First-principles data

With Stillinger-Weber (force field), we obtain for Zn4Se2STe [I-42m] a bulk modulus K of 76 GPa.

Calculations on TaTiSi2 [No. 26] with PBEsol yield a bulk modulus K of 186 GPa.

Calculations on VNiF6 [No. 148] with PBEsol (remark: not the ground state) yield a bulk modulus K of 27 GPa.

Calculations on RuHfN [No. 129] with PET-MAD-S 1.6 (machine-learned potential) yield a bulk modulus K of 266 GPa.

With HSE06, we obtain for NbNi2Cu [P4/mmm] a bulk modulus K of 186 GPa.

With PBEsol, we obtain for SnNiO2 [No. 194] (remark: not the ground state; doubtful) a bulk modulus K of 152 GPa.

Calculations on ZnCs2Cl3F2 [No. 38] with SevenNet-l3i5 (machine-learned potential) yield a bulk modulus K of 11 GPa.

With SevenNet-0 (machine-learned potential), we obtain for ZnPt2ScBa [No. 119] a bulk modulus K of 66 GPa.

With PBEsol, we obtain for Ga2Ag2PtPd3 [No. 107] a bulk modulus K of 166 GPa.

With EAM (force field), we obtain for Al2AgNi [No. 160] a bulk modulus K of 107 GPa.

With PBEsol, we obtain for TaYN2O [No. 26] a bulk modulus K of 173 GPa.

With PBEsol, we obtain for YHgO6I [P312] a bulk modulus K of 130 GPa.

With PBEsol, we obtain for Ga2RbCsO4 [No. 82] a bulk modulus K of 69 GPa.

With HSE12s, we obtain for NiTa [No. 63] a bulk modulus K of 235 GPa.

With PET-MAD-S 1.6 (machine-learned potential), we obtain for AlPdRh2 [No. 139] a bulk modulus K of 202 GPa.

Calculations on Ni6GeSi2 [No. 189] with SevenNet-0 (machine-learned potential) yield a bulk modulus K of 183 GPa.